Simulation summary

| Compound | Case | Method | Nearest-neighbour Ti-Si distance of the antisite atom [Å] | Nearest-neighbour Ti-Ti distance of the antisite atom [Å] | Bader atomic charge, Ti antisite atom [e] | Hirshfeld-partitioned magnetic moment of the antisite Ti [μB] | Volume of the Voronoi polyhedron around the Ti antisite atom [Å^3] |
|---|---|---|---|---|---|---|---|
| Ti substituting for Si at the (011) twin boundary in C54 TiSi2 | most stable site, one antisite atom per 1.13 nm², with a the shortest axis and c the longest | DFT (r2SCAN) | 2.47 | 2.56 | 0.97 | 0.00 | 14.5 |